P2ScZr (space group P4/mmm), (110) surface, 5.2 Å slab; HSE06; calculated band gap 0.00 eV
Cl3FrTl, (110) thin film, thickness ≈ 8 Å, F substituted for the outermost Cl; HSE06; calculated band gap 3.11 eV
CaCuP2, (100) film, about 10 Å thick (on the ordered crystal's own axes), with Sr for the outermost Ca; HSEsol; calculated band gap 0.00 eV
Ag3Al (space group C2/m), (100) surface, 4.0 Å slab; HSE06; calculated band gap 0.00 eV